Calculated properties

Ti4Ag3Li5O12 (C2/m, no. 12) / HSE06 / magnetic moment 0.00 Bohr magnetons per atom
Ti3GeN2 (P63/mmc) / r²SCAN / superconducting gap variation across the Fermi surface (r2SCAN, SOC-corrected where applicable) 54 % / clean-limit λL (r2SCAN, SOC-corrected where applicable) 67 nm / coherence length ξ of the defect-free superconductor from r2SCAN, with any correction for spin-orbit interaction 108 nm / λ × mean-squared phonon energy from r2SCAN (SOC correction included, if any) 857 meV² / logarithmic average phonon frequency ω_log 31.3 meV
Be12Si8BAsO24 (P-43m) / r²SCAN / ρ 3.05 g/cm3 / cohesive energy 6.19 eV atom⁻¹
Pt3Zr3Sb4 (I-43d, no. 220) / HSE06 / calculated smallest valence-to-conduction band separation at the same k-point 1.37 eV / calculated energy gap including spin-orbit interaction 1.04 eV
BiY2Ca7LiS4F16 (I4mm, no. 107) / a fit to the RPA's screening (on r²SCAN's bands) / inverse range of the dielectric screening 1.27 Å⁻¹
Ag2MgSiTe4 (I-4) / r²SCAN / enthalpy of formation -0.34 eV atom⁻¹
IrHo2 (Pnma, no. 62) / r²SCAN (remark: 4f levels left out) / calculated electronic band gap 0.00 eV
NiAg6Ge2O6 (P-31m, no. 162) / r²SCAN / polarization-dependent reflectance difference (633 nm) 50 points / imaginary part of the interband dielectric function averaged over 800–2500 nm 0.1 / average C_abs/V of a small sphere in water (λ = 700–1350 nm) 7.8 μm² per μm³ / average C_abs/V of a small sphere in water (λ = 400–700 nm) 30.6 μm² per μm³